A neutral germanium-on-tin antisite defect in SnGe3 (P6_3mc) (32-atom cell, Sn-rich) was studied in revTPSS (remark: doubtful: it includes the strain energy of another functional's geometry), where its defect formation enthalpy ΔHf equals -0.19 eV. A two-dimensional (2D) nanosheet of SnPtS2Se2 (Pm) (3 layers) was studied in PBE+D3(BJ), where its nearest-neighbor distance averaged over all atoms equals 2.480 Å, its vertical distance between the top and bottom atoms equals 13.68 Å and its average interlayer spacing equals 5.378 Å.